According to HSE06+D3, rock-salt PbTe (space group #225) has a theoretical Eg of 1.03 eV. As measured, it has a band gap of 0.31 eV (cubic, 298 K).

At the G0W0 from PBE level, Bi2Mg2Ca (space group #164) (on the r2SCAN+rVV10 structure) shows a theoretical Eg of 1.17 eV.